Computed values

vdW-DF-cx run on IF3 (iodine trifluoride) [P-1, triclinic] finished: harmonic average of the effective mass of holes over crystal directions = 1.799 m₀
PBEsol run on Al3As2Sb [Immm] finished: ΔEf = -0.14 eV/atom
vdW-DF run on Al2NiPt [P4/mmm, tetragonal], constrained to the RhPtAl2 lattice finished: net magnetization = 0.00 Bohr magnetons per atom
vdW-DF2 run on CSe2 (carbon diselenide) [Pa-3, cubic], pressurized to 6 GPa finished: calculated minimum direct band gap = 1.833 eV